- Au3Ag2 [I4/mmm, No. 139], (110) surface, 8.1 Å thin film: HSE06 work function Φ 4.5 eV
- SrPtZn [Pnma, No. 62], (010) surface, 6.7 Å thin film: HSE03+SOC work function Φ 3.2 eV
- Ca4La [R-3m], (11-20) surface, 7.6 Å film: PBEsol work function Φ 2.8 eV
- Pd3Sn [I4/mmm, No. 139], (100) surface, 8.1 Å thin film: rev-vdW-DF2 work function Φ 4.9 eV
- SrMg6La5, (001)-oriented film, t_film ≈ 8 Å, surface ∥ parent {110}_cubic: optB88-vdW work function Φ 2.8 eV
- SrInN [P4/nmm], (100) surface, 7.7 Å film: PBEsol work function Φ 3.0 eV
- AgInSn3 [C2/m, No. 12], (001) surface, 11.6 Å thin film: LDA work function Φ 4.3 eV
- Pd4Au4Bi, (100)-oriented film, slab thickness of about 9 Å, indexed in the ordered cell, Au atoms nearest the surface replaced with Cu: PBEsol work function Φ 4.6 eV
- TaRu2Fe [Fm-3m, No. 225], (110) surface, 8.6 Å thin film: r2SCAN work function Φ 4.7 eV
- HgP2 [Cm, No. 8], (11-20) surface, 10.0 Å thin film: HISS+SOC (remark: doubtful) work function Φ 4.6 eV
- SrNi2Sb2 [P4/nmm], (100) surface, 4.5 Å film: r2SCAN work function Φ 3.8 eV
- Ir5Rh4 [I4/mmm, No. 139], (100) surface, 8.1 Å thin film: optB88-vdW work function Φ 4.8 eV
- V8N [P4_2/mnm, No. 136], (100) surface, 12.9 Å thin film: HISS work function Φ 4.8 eV
- GaBi2 [I4/mmm, No. 139], (110) surface, 13.2 Å thin film: r2SCAN work function Φ 4.0 eV
- TiSnS3Se [Cm, No. 8], 2D form, 1 monolayer: LDA (remark: doubtful) work function Φ 6.4 eV
- Ag2CrO2 [P-3m1, No. 164], (10-10) surface, 5.0 Å thin film: r2SCAN work function Φ 4.7 eV
- Sc4HfN5 [Immm, No. 71], (010) surface, 8.9 Å thin film: HSE06 (remark: doubtful) work function Φ 2.1 eV
- V2S [P4/nmm, No. 129], 2D form, thickness of 2 layers: rVV10 work function Φ 4.5 eV
- Sc2RuCo [Fm-3m], (110) surface, 8.8 Å film: PBEsol work function Φ 4.0 eV
- YSc2S3 [P-3m1, No. 164], (11-20) surface, 3.7 Å thin film: HSE12s work function Φ 2.8 eV
- Bi2AsTe [R-3m], (10-10) surface, 3.9 Å film: r²SCAN+SOC work function Φ 4.7 eV
- Pt8Ag [P-31m, No. 162], (10-10) surface, 8.3 Å thin film: r2SCAN work function Φ 5.3 eV
- La4YSn3 [I4/mcm, No. 140], (100) surface, 12.4 Å thin film: PBEsol work function Φ 3.2 eV
- CaNiSb2 [P4/nmm, No. 129], (100) surface, 6.5 Å thin film: r2SCAN work function Φ 3.8 eV